First-principles data

pristine monoclinic HfO2(-111), O atom (bonded to H and C, and to Hf of the surface) of intact adsorbed HCOOH, adsorbate coverage of 0.76 per nm²
functional: PBEsol ΔSCF on r²SCAN+rVV10 geometries
remark: its lab check passed, but had no case like this; at best metastable, as a reacted form is lower
O 1s binding energy (referenced to the vacuum level of the adsorbate-free surface, calibrated to one measured line): 538.27 eV
O 1s CLS relative to the substrate component: 2.61 eV

α-cristobalite SiO2(101) with 4.9 Q³ silanols/nm², surface O atom (bonded to Si, and to Al of the adsorbate; 0.3 Å below the adsorbate-free surface's top heavy atom) beside the adsorbed product of the step O-AlMe2* + H → O-AlMe* + CH4 (earlier: AlMe3 monomer binds at O-H and loses Me as CH4), adsorbate coverage of 0.61 per nm²
functional: PBEsol ΔSCF on r²SCAN+rVV10 geometries
remark: its lab check passed, but had no case like this; the product may have lower forms
O 1s binding energy (referenced to the vacuum level of the adsorbate-free surface, calibrated to one measured line): 536.66 eV
O 1s CLS relative to the substrate component: -1.28 eV

pristine Mo(110), O atom (bonded to C and Hf, and to Mo of the surface; one of 3 alike) of intact adsorbed Hf(OMe)4, adsorbate coverage of 0.89 per nm²
functional: PBEsol ΔSCF on r²SCAN+rVV10 geometries
remark: its lab check passed, but had no case like this
oxygen 1s electron binding energy below the Fermi level after calibration against a single experimental peak: 531.69 eV

hydroxylated α-Al2O3(0001) surface with 15.3 bridging OH groups per nm², O atom (in a molecule with no bond to the surface; bonded to H and C; donating an H bond to O) of intact adsorbed HCOOH, adsorbate coverage of 0.73 per nm²
functional: PBEsol ΔSCF on r²SCAN+rVV10 geometries
O 1s binding energy (referenced to the vacuum level of the adsorbate-free surface, calibrated to one measured line): 537.78 eV
O 1s CLS relative to the substrate component: 3.44 eV